Calculated properties

rhombohedral YGaO3 in R32, No. 155, same cell size and shape as YAlO3 / DFT (PBE) / mean distance to the nearest neighbour 2.043 Å / mean distance from the Ga site to its 6 nearest neighbours 2.031 Å
rhombohedral La2RuAlO6 in R-3, No. 148, -1.5% [0001] uniaxial strain / DFT (PBEsol) / lattice constant a 5.560 Å / lattice constant c 12.82 Å / density 7.286 g/cm³ / mean distance to the nearest neighbour 2.012 Å / shortest distance from O to its first shell of neighbours 1.894 Å / longest distance from O to its first shell of neighbours 2.032 Å